{"compound": "AlSiTe3", "space_group": "P-31m", "method": "HSE06+SOC", "undoped Seebeck coefficient (a, 900 K) [μV/K]": -222, "undoped Seebeck coefficient (c, 900 K) [μV/K]": -420}
{"compound": "SmIrSi3", "space_group": "I4mm", "method": "HSE", "undoped Seebeck coefficient (300 K) [μV/K]": 4, "undoped Seebeck coefficient (600 K) [μV/K]": 6, "undoped Seebeck coefficient (900 K) [μV/K]": 7}